Simulation summary

PET-OMat-S (machine-learned potential) predicts that the (100) facet of Pd-Al compound Pd₂Al (space group No. 62) (10.8 Å film) has a surface energy of 1.52 J/m².

DFT-r2SCAN gives the (100) facet of Ta-W-Au compound TaWAu (space group No. 129) (6.6 Å film) a surface energy of 2.63 J/m².

vdW-DF-C09 predicts that the (110) facet of Mn-Pd-Al compound MnPdAl₂ (space group No. 123) (8.0 Å film) (remark: doubtful: it includes the strain energy of another functional's geometry) has a surface energy of 2.12 J/m².

DFT-PBEsol gives the (101) surface of Nb4Sn3 (space group I4/mmm) (7.0 Å film) a surface energy of 1.89 J/m².

DFT-r2SCAN predicts that the (110) facet of ordered Mg₂.₅Zn₀.₅Ag₂ (space group No. 123) (9.4 Å film) has a surface energy of 0.90 J/m².

DFT-r2SCAN predicts that the (100) surface of BaAuIn2Si (space group I4mm) (6.9 Å film) has a surface energy of 0.67 J/m².

DFT-HSE06 predicts that the (010) facet of ordered In₀.₂₅Ga₀.₇₅P₀.₂₅As₀.₇₅ (space group No. 1) (4.0 Å film) has a surface energy of 0.49 J/m².

rigid-ion Morse (force field) gives the (11-20) facet of ZnSiO₃ (space group No. 160) (6.3 Å film) a surface energy of 0.28 J/m².

DFT-HSE06 predicts that the (110) facet of Nb-V-Ru compound Nb₄VRu (space group No. 123) (11.2 Å film) (remark: doubtful: it includes the strain energy of another functional's geometry) has a surface energy of 2.59 J/m².

PBEsol+SOC predicts that the (10-10) facet of iron arsenide (Fe₃As) (space group No. 194) (8.7 Å film) has a surface energy of 1.13 J/m².

PET-OMAD-S (machine-learned potential) gives the (11-20) surface of WTi2VC4 (space group R3m) (4.5 Å film) a surface energy of 3.57 J/m².

r2SCAN+SOC gives the (001) facet of barium silver antimonide (BaAg₄Sb₂) (space group No. 136) (11.2 Å film) (remark: doubtful: it includes the strain energy of another functional's geometry) a surface energy of 0.61 J/m².

MS-PBEl predicts that the (110) facet of Mg-Ti-Au compound Mg₂TiAu₃ (space group No. 123) (8.9 Å film) (remark: doubtful: it includes the strain energy of another functional's geometry) has a surface energy of 1.09 J/m².

SevenNet-0 (machine-learned potential) gives the (001) facet of tin fluoride (SnF₃) (space group No. 225) (8.7 Å film) a surface energy of 0.14 J/m².

DFT-r2SCAN predicts that the (101) facet of barium tin phosphide (Ba₄SnP) (space group No. 123) (13.7 Å film) has a surface energy of 0.36 J/m².

MACE-MPA-0 (machine-learned potential) gives the (101) facet of Sc-Mn-Ga compound ScMn₂Ga₄ (space group No. 139) (7.9 Å film) a surface energy of 1.15 J/m².

DFT-HSE06 gives the (101) facet of Mg-Hf-Zn compound Mg₂HfZn₃ (space group No. 123) (12.0 Å film) (remark: doubtful: it includes the strain energy of another functional's geometry) a surface energy of 1.25 J/m².

r2SCAN+SOC gives the (11-20) facet of strontium copper germanide (SrCuGe) (space group No. 194) (8.3 Å film) (remark: doubtful: it includes the strain energy of another functional's geometry) a surface energy of 1.01 J/m².

DFT-r2SCAN predicts that the (10-10) facet of Ti-Ta-Al compound TiTaAl (space group No. 194) (3.9 Å film) has a surface energy of 2.46 J/m².

DFT (LDA) gives the (10-11) facet of hafnium carbide (Hf₂C) (space group No. 166) (11.1 Å film) (remark: doubtful: it includes the strain energy of another functional's geometry) a surface energy of 2.69 J/m².

DFT-PBEsol gives the (100) facet of Sc-Pt-In compound ScPtIn₂ (space group No. 139) (11.2 Å film) a surface energy of 1.03 J/m².

HISS predicts that the (110) facet of Pt-Ni-Ga compound Pt₂Ni₈Ga (space group No. 12) (3.5 Å film) (remark: doubtful: it includes the strain energy of another functional's geometry) has a surface energy of 1.64 J/m².

DFT-PBEsol gives the (100) facet of gold thallium sulfide (AuTlS₂) (space group No. 127) (14.8 Å film) a surface energy of 0.16 J/m².

HSE12 gives the (10-10) facet of Mg-Ga compound Mg₂Ga (space group No. 155) (7.7 Å film) (remark: doubtful: it includes the strain energy of another functional's geometry) a surface energy of 0.68 J/m².

DFT-HSE06 predicts that the (100) surface of CaPdAgSi2 (space group I-4m2) (4.2 Å film) (remark: doubtful: it includes the strain energy of another functional's geometry) has a surface energy of 0.99 J/m².

DFT-PBEsol gives the (11-20) facet of Ru-Ni-Cu compound RuNi₂Cu (space group No. 187) (6.4 Å film) a surface energy of 2.68 J/m².

DFT-r2SCAN gives the (110) surface of Ag2ClBr (space group I-42d) (6.4 Å film) a surface energy of 0.11 J/m².

DFT-HSE06 gives the (10-10) surface of CaScBi2 (space group R-3m) (12.2 Å film) (remark: doubtful: it includes the strain energy of another functional's geometry) a surface energy of 0.71 J/m².

MEAM (force field) gives the (010) facet of Pt-Ni compound PtNi₂ (space group No. 12) (7.3 Å film) a surface energy of 2.01 J/m².

DFT-r2SCAN predicts that the (100) surface of MoP2 (space group Cmc21) (7.8 Å film) has a surface energy of 2.43 J/m².

DFT-PBEsol predicts that the (100) facet of Pt-Au-Cu compound Pt₃Au₂Cu₄ (space group No. 12) (8.0 Å film) has a surface energy of 1.91 J/m².

HSE03+SOC predicts that the (100) facet of Nb-Pt compound NbPt₂ (space group No. 71) (7.0 Å film) (remark: doubtful: it includes the strain energy of another functional's geometry) has a surface energy of 2.46 J/m².